Calculated properties

Formula, Space group, Case, Theory, Remark, Result
SiH4 adsorbed on Mo(110) already carrying 8.9 Cl adatoms per square nanometre, -, cell cross-section 1.12 nm^2, rev-vdW-DF2, this method missed its lab check on clean surfaces; an adsorbed state may be short-lived; it may split as it lands; it binds differently on the clean surface, "change in adsorbate binding energy from the clean surface (positive = weakened, negative = strengthened) 2.27 eV"
gas-phase reaction AsH2(OtBu) → AsH + tBuOH, -, -, transition-state theory on CCSD(T)//PBE0-D3(BJ), not checked against measurements; the products need a change of spin, log10 of the high-pressure-limit rate constant in s⁻¹ at 200 °C -9.1; log10 of the high-pressure-limit rate constant in s⁻¹ at 300 °C -5.1; log10 of the high-pressure-limit rate constant in s⁻¹ at 400 °C -2.4
"W(NtBu)2(NMe2)2 adsorbed on hydroxylated monoclinic HfO2(-111), with 2.3 terminal OH, 2.3 bridging OH and 2.3 H2O per nm²", -, "molecular adsorption, coverage 0.57 nm⁻²", ωB97M-V//r2SCAN+rVV10, not checked against measurements, binding energy to the surface (negative if bound) -1.17 eV
"dimerized Si0.5Ge0.5(100) with OH at the Si end and H at the Ge end of each dimer, on alternating sides of the row", -, "etch step (*Ge)2(*GeH)Si(OH) + HCl(g) → (*Ge)2(*GeH)SiCl + H2O(g) (HCl replacing OH), fourfold-coordinated Si, initially 1.66 Å from O and 2.39/2.39/2.46 Å from its Ge neighbors, 1.66 Å bond dissociates, 1.22 nm² simulation cell", HSE06-D3(BJ)//r2SCAN+rVV10 with a CCSD(T) cluster correction, r2SCAN+rVV10 missed its lab check on barriers; one random arrangement of the alloy, activation energy E_a with respect to the adsorbed reactant state 0.92 eV; barrier height relative to the separated reactants 0.53 eV; reverse barrier from the adsorbed products 1.12 eV
Fe + Br system (two neutral atoms in free space), -, lowest electronic state identified, scalar-relativistic r2SCAN, -, excitation energy from the lowest to the next electron configuration found at 1 Å 0.27 eV; excitation energy from the lowest to the next electron configuration found at 1.1 Å 0.32 eV; excitation energy from the lowest to the next electron configuration found at 1.2 Å 0.62 eV; excitation energy from the lowest to the next electron configuration found at 1.3 Å 0.68 eV; excitation energy from the lowest to the next electron configuration found at 1.4 Å 0.75 eV; excitation energy from the lowest to the next electron configuration found at 1.5 Å 0.89 eV
Ge-Ge cleavage step of SiGe etching by aqueous HF (modeled with the GeH(SiH3)2-GeH3 cluster), -, "direct mechanism with no adduct intermediate, 3 additional explicit waters, etchant concentration 1 mol/L", LC-ωPBE-D3(BJ)/SMD//B3LYP-D4, this method missed its lab check; ωB97M-V's barriers for Ge and SiGe are far above those from measured etch rates, Gibbs free energy barrier at 25 °C (largest rise from the reactants or any preceding minimum) 181.6 kJ mol⁻¹; common logarithm of the transition-state theory (TST) rate per bond per second in 1 molar etchant at 25 °C -19.0
*CH2CH → *C2H2 + *H on the Al/Co-terminated CoAl(110) facet, -, -, harmonic transition-state theory on RPBE//rev-vdW-DF2, -, "200 °C forward rate constant, log10(k/s⁻¹) 7.8; 300 °C forward rate constant, log10(k/s⁻¹) 8.7; 400 °C forward rate constant, log10(k/s⁻¹) 9.4; log10 of the backward rate constant in site⁻¹ s⁻¹ at 300 °C and unit coverages 2.2"
zinc-blende InAs, F-43m, "Si on As's site, charge -1, no free-carrier scattering, 1e20 defects/cm³", HSE06 (partly with r2SCAN force constants) + T-matrix and Boltzmann transport, the same calculation in r2SCAN missed its lab check on dopants that give free carriers; the defect's scattering is probably a little low, κ_lat at 300 K with boundary scattering (L = 20 nm) 3.26 W/(m K); κ_lat at 300 K with boundary scattering (L = 100 nm) 7.27 W/(m K); κ_lat at 300 K with boundary scattering (L = 1000 nm) 15.4 W/(m K)
gaseous HfI4⁺, -, "doublet, cation of: hafnium tetraiodide", ωB97X-D3(BJ), -, net atomic charge of hafnium in the Hirshfeld scheme 0.49 e; least positive Hirshfeld partial charge among the iodine atoms 0.04 e; maximum I partial atomic charge (Hirshfeld) 0.21 e; Hirshfeld atomic spin population of hafnium -0.01; minimum stockholder (Hirshfeld) spin population at an individual I atom 0.01; max. Hirshfeld spin on any one I atom 0.50
Si, Fd-3m, pure shear stress on the (110) plane in the [1-10] direction, r²SCAN, -, shear-induced dilatation at 42% shear strain -7.5 %
CH3CH adsorbate on Ru(10-11), -, -, RPBE//rev-vdW-DF2, "the same calculation in rev-vdW-DF2 missed its lab check; some starts fell apart, so it may be short-lived", formation energy with CH4(g) and H2(g) as reference states 1.46 eV
orthorhombic GeSe, -, interstitial C (C_i), HSE06, -, "nearest-neighbour C–Se distance, charge state +2 1.94 Å; nearest-neighbour C–Se distance, charge state +1 1.93 Å; nearest-neighbour C–Se distance, charge state 0 1.93 Å; nearest-neighbour C–Se distance, charge state -2 1.92 Å"
gas-phase dissociation TaCl5(SMe2) → TaCl5 + Me2S, -, -, r2SCAN-D4//ωB97X-D3(BJ), not checked against measurements, bond dissociation energy at 0 K 0.91 eV
CH3C(CH3)NC(ad) → CH3C(CH2)NC(ad) + H(ad) on Ni/Si-terminated NiSi(111) precovered with 13.0 × 10¹⁴ Si atoms/cm², -, cell cross-section 1.16 nm^2, RPBE//rev-vdW-DF2, the surface itself rearranges, "reverse barrier height, E_b,rev, from products at infinite separation on the surface 1.11 eV"
polar o-phase of HfO2 (space group Pca2_1) doped with W at 6.25% of cation sites and charge-balanced by vacancies on 3.12% of cation sites, -, "fully relaxed, single Hf29W2O64 SQS", HSE06, not checked against measurements, calculated energy gap (counting any defect levels) 3.92 eV
pristine W(110), -, "ordered monolayer of the thiol C6H5F9S (R-SH → RS* + ½ H2, R = 1H,1H,2H,2H-perfluorohexyl), grafting density 2.36 molecules/nm², 1 per simulation cell", optB88-vdW on rev-vdW-DF2 geometries, this kind of calculation missed its lab check; such changes were mostly too negative; noisy by about 0.05 eV, work function shift relative to the uncoated surface -1.03 eV